DFT results

crystal, space group, functional, remark, result
trigonal GaYI, #164, HSE06 with spin–orbit coupling, -, carrier concentration n = p in the undoped material at 300 K 1.9e+20 cm^-3; carrier concentration n = p in the undoped material at 600 K 2.4e+20 cm^-3; carrier concentration n = p in the undoped material at 900 K 3.1e+20 cm^-3
orthorhombic TiTeSe4, #74, r²SCAN with spin–orbit coupling, "The undoped crystal's own electrons and holes change the coefficient by 10 μV/K or more up to 10¹⁸ per cm³ at 300 K, up to 10¹⁹ at 600 K and up to 10²⁰ at 900 K, and the second set's often at heavier doping and lower temperature too. Those values hang on the gap, and on giving electrons and holes the same relaxation time. r2SCAN usually makes a gap too narrow. HSE06 gives these bands a gap of 0.45 eV", carrier concentration n = p in the undoped material at 300 K 2.5e+17 cm^-3; carrier concentration n = p in the undoped material at 600 K 5.1e+18 cm^-3; carrier concentration n = p in the undoped material at 900 K 2.6e+19 cm^-3
rhombohedral Bi3Mg3La, #148, r²SCAN with spin–orbit coupling, "The undoped crystal's own electrons and holes change the coefficient by 10 μV/K or more up to 10¹⁸ per cm³ at 600 K and up to 10¹⁹ at 900 K, and the second set's often at heavier doping and lower temperature too. Those values hang on the gap, and on giving electrons and holes the same relaxation time. r2SCAN usually makes a gap too narrow. HSE06 gives these bands a gap of 0.48 eV", carrier concentration n = p in the undoped material at 300 K 1.3e+15 cm^-3; carrier concentration n = p in the undoped material at 600 K 6.8e+17 cm^-3; carrier concentration n = p in the undoped material at 900 K 6.9e+18 cm^-3
monoclinic ordered CaTe0.5Se0.25S0.25, #10, HSE06 with spin–orbit coupling, -, carrier concentration n = p in the undoped material at 900 K 2.8e+14 cm^-3
hexagonal PbAgPr, #186, HSE06, -, carrier concentration n = p in the undoped material at 300 K 2.4e+20 cm^-3; carrier concentration n = p in the undoped material at 600 K 2.6e+20 cm^-3; carrier concentration n = p in the undoped material at 900 K 3.1e+20 cm^-3
monoclinic AgBSe2, #15, r²SCAN with spin–orbit coupling, -, carrier concentration n = p in the undoped material at 900 K 3.4e+16 cm^-3
tetragonal yttrium tetraboride, #127, r²SCAN with spin–orbit coupling, "The undoped crystal's own electrons and holes change the coefficient by 10 μV/K or more up to 10²¹ per cm³ at 300 K, up to 10²¹ at 600 K and up to 10²¹ at 900 K, and the second set's often at heavier doping and lower temperature too. Those values hang on the overlap, and on giving electrons and holes the same relaxation time. r2SCAN can close a real gap. HSE06 gives these bands no gap", carrier concentration n = p in the undoped material at 300 K 8.5e+20 cm^-3; carrier concentration n = p in the undoped material at 600 K 9e+20 cm^-3; carrier concentration n = p in the undoped material at 900 K 9.8e+20 cm^-3
changchengite (IrBiS), -, HSE06 with spin–orbit coupling, -, carrier concentration n = p in the undoped material at 600 K 1.3e+15 cm^-3; carrier concentration n = p in the undoped material at 900 K 1.4e+17 cm^-3
monoclinic OsSbTe, #14, r²SCAN with spin–orbit coupling, "The undoped crystal's own electrons and holes change the coefficient by 10 μV/K or more up to 10¹⁹ per cm³ at 900 K, and the second set's often at heavier doping and lower temperature too. Those values hang on the gap, and on giving electrons and holes the same relaxation time. r2SCAN usually makes a gap too narrow. HSE06 gives these bands a gap of 1.34 eV", carrier concentration n = p in the undoped material at 600 K 3.1e+16 cm^-3; carrier concentration n = p in the undoped material at 900 K 1.4e+18 cm^-3
orthorhombic ordered Sr0.5Ca1.5Sn, #26, HSE06 with spin–orbit coupling, -, carrier concentration n = p in the undoped material at 300 K 1.5e+14 cm^-3; carrier concentration n = p in the undoped material at 600 K 1.5e+17 cm^-3; carrier concentration n = p in the undoped material at 900 K 2.4e+18 cm^-3
CuPt-ordered InAs0.5P0.5, -, r²SCAN with spin–orbit coupling, "The undoped crystal's own electrons and holes change the coefficient by 10 μV/K or more up to 10¹⁸ per cm³ at 600 K and up to 10¹⁹ at 900 K, and the second set's often at heavier doping and lower temperature too. Those values, of which some even have their sign reversed, hang on the gap, and on giving electrons and holes the same relaxation time. r2SCAN usually makes a gap too narrow. HSE06 gives these bands a gap of 0.74 eV", carrier concentration n = p in the undoped material at 300 K 1.9e+14 cm^-3; carrier concentration n = p in the undoped material at 600 K 6.1e+16 cm^-3; carrier concentration n = p in the undoped material at 900 K 6e+17 cm^-3
K3Cu3As2, R-3m, r²SCAN with spin–orbit coupling, "The undoped crystal's own electrons and holes change the coefficient by 10 μV/K or more up to 10¹⁸ per cm³ at 900 K, and the second set's often at heavier doping and lower temperature too. Those values hang on the gap, and on giving electrons and holes the same relaxation time. r2SCAN usually makes a gap too narrow. HSE06 gives these bands a gap of 2.04 eV", carrier concentration n = p in the undoped material at 900 K 4.2e+16 cm^-3
orthorhombic gallium(III) selenide, -, HSE06 with spin–orbit coupling, -, carrier concentration n = p in the undoped material at 900 K 1.7e+15 cm^-3
SbSiSe3, R-3, r²SCAN with spin–orbit coupling, "The undoped crystal's own electrons and holes change the coefficient by 10 μV/K or more up to 10¹⁹ per cm³ at 900 K, and the second set's often at heavier doping and lower temperature too. Those values hang on the gap, and on giving electrons and holes the same relaxation time. r2SCAN usually makes a gap too narrow. HSE06 gives these bands a gap of 0.89 eV", carrier concentration n = p in the undoped material at 600 K 3.4e+16 cm^-3; carrier concentration n = p in the undoped material at 900 K 7.8e+17 cm^-3
tetragonal Ba5Sb3F, #140, HSE06 with spin–orbit coupling, -, carrier concentration n = p in the undoped material at 600 K 3.4e+15 cm^-3; carrier concentration n = p in the undoped material at 900 K 1.9e+17 cm^-3
tetragonal In2Ba3O6, #139, r²SCAN with spin–orbit coupling, -, carrier concentration n = p in the undoped material at 900 K 2.1e+16 cm^-3
monoclinic NiP2Se6, #5, HSE06 with spin–orbit coupling, -, carrier concentration n = p in the undoped material at 300 K 5.9e+14 cm^-3; carrier concentration n = p in the undoped material at 600 K 5.2e+17 cm^-3; carrier concentration n = p in the undoped material at 900 K 8e+18 cm^-3
stephanite (Ag5SbS4), -, r²SCAN with spin–orbit coupling, "The undoped crystal's own electrons and holes change the coefficient by 10 μV/K or more up to 10¹⁸ per cm³ at 900 K, and the second set's often at heavier doping and lower temperature too. Those values hang on the gap, and on giving electrons and holes the same relaxation time. r2SCAN usually makes a gap too narrow. HSE06 gives these bands a gap of 1.54 eV", carrier concentration n = p in the undoped material at 600 K 4e+15 cm^-3; carrier concentration n = p in the undoped material at 900 K 2.2e+17 cm^-3
triclinic Nb2Li6O7, #2, HSE06 with spin–orbit coupling, -, carrier concentration n = p in the undoped material at 900 K 1.1e+17 cm^-3
orthorhombic AgYSrTe2Se, #63, r²SCAN with spin–orbit coupling, "The undoped crystal's own electrons and holes change the coefficient by 10 μV/K or more up to 10¹⁸ per cm³ at 900 K, and the second set's often at heavier doping and lower temperature too. Those values hang on the gap, and on giving electrons and holes the same relaxation time. r2SCAN usually makes a gap too narrow. HSE06 gives these bands a gap of 1.37 eV", carrier concentration n = p in the undoped material at 600 K 1.2e+15 cm^-3; carrier concentration n = p in the undoped material at 900 K 8.2e+16 cm^-3
tetragonal tungsten(VI) oxide, #130, r²SCAN with spin–orbit coupling, "The undoped crystal's own electrons and holes change the coefficient by 10 μV/K or more up to 10¹⁸ per cm³ at 900 K, and the second set's often at heavier doping and lower temperature too. Those values hang on the gap, and on giving electrons and holes the same relaxation time. r2SCAN usually makes a gap too narrow. HSE06 gives these bands a gap of 2.33 eV", carrier concentration n = p in the undoped material at 900 K 5.2e+16 cm^-3
AgInTeSe, I212121, HSE06 with spin–orbit coupling, -, carrier concentration n = p in the undoped material at 600 K 4.2e+15 cm^-3; carrier concentration n = p in the undoped material at 900 K 1.2e+17 cm^-3
triclinic WSb2O6, #2, r²SCAN with spin–orbit coupling, -, carrier concentration n = p in the undoped material at 900 K 3.7e+15 cm^-3
rhombohedral Ir3ScSi7, #167, HSE06 with spin–orbit coupling, -, carrier concentration n = p in the undoped material at 300 K 1.8e+19 cm^-3; carrier concentration n = p in the undoped material at 600 K 3.6e+19 cm^-3; carrier concentration n = p in the undoped material at 900 K 6.7e+19 cm^-3
BiInSe2, R3m, HSE06 with spin–orbit coupling, -, carrier concentration n = p in the undoped material at 300 K 9.4e+16 cm^-3; carrier concentration n = p in the undoped material at 600 K 1.9e+18 cm^-3; carrier concentration n = p in the undoped material at 900 K 9.5e+18 cm^-3
rhombohedral BiAlCdTe, #160, HSE06 with spin–orbit coupling, -, carrier concentration n = p in the undoped material at 300 K 5.7e+16 cm^-3; carrier concentration n = p in the undoped material at 600 K 5e+17 cm^-3; carrier concentration n = p in the undoped material at 900 K 1.7e+18 cm^-3
YTa3N6, P21/m, r²SCAN with spin–orbit coupling, "The undoped crystal's own electrons and holes change the coefficient by 10 μV/K or more up to 10¹⁹ per cm³ at 900 K, and the second set's often at heavier doping and lower temperature too. Those values hang on the gap, and on giving electrons and holes the same relaxation time. r2SCAN usually makes a gap too narrow. HSE06 gives these bands a gap of 1.29 eV", carrier concentration n = p in the undoped material at 600 K 3.4e+16 cm^-3; carrier concentration n = p in the undoped material at 900 K 1e+18 cm^-3
tetragonal BeCu2SiS4, #121, r²SCAN with spin–orbit coupling, -, carrier concentration n = p in the undoped material at 900 K 2.4e+15 cm^-3
monoclinic HgCu2SiTeS3, #8, HSE06 with spin–orbit coupling, -, carrier concentration n = p in the undoped material at 900 K 4.1e+16 cm^-3
rhombohedral antimony(III) telluride, -, r²SCAN with spin–orbit coupling, "The undoped crystal's own electrons and holes change the coefficient by 10 μV/K or more up to 10¹⁸ per cm³ at 300 K, up to 10¹⁹ at 600 K and up to 10²⁰ at 900 K, and the second set's often at heavier doping and lower temperature too. Those values hang on the gap, and on giving electrons and holes the same relaxation time. r2SCAN usually makes a gap too narrow. HSE06 gives these bands a gap of 0.05 eV", carrier concentration n = p in the undoped material at 300 K 4.7e+17 cm^-3; carrier concentration n = p in the undoped material at 600 K 6.7e+18 cm^-3; carrier concentration n = p in the undoped material at 900 K 2.5e+19 cm^-3
monoclinic ordered AgTe0.5Se0.5, #8, HSE06 with spin–orbit coupling, -, carrier concentration n = p in the undoped material at 300 K 3.6e+20 cm^-3; carrier concentration n = p in the undoped material at 600 K 3.8e+20 cm^-3; carrier concentration n = p in the undoped material at 900 K 4.2e+20 cm^-3
monoclinic ordered BeGeAs1.5P0.5, #5, r²SCAN with spin–orbit coupling, "The undoped crystal's own electrons and holes change the coefficient by 10 μV/K or more up to 10¹⁸ per cm³ at 900 K, and the second set's often at heavier doping and lower temperature too. Those values hang on the gap, and on giving electrons and holes the same relaxation time. r2SCAN usually makes a gap too narrow. HSE06 gives these bands a gap of 1.24 eV", carrier concentration n = p in the undoped material at 600 K 7.7e+15 cm^-3; carrier concentration n = p in the undoped material at 900 K 2.8e+17 cm^-3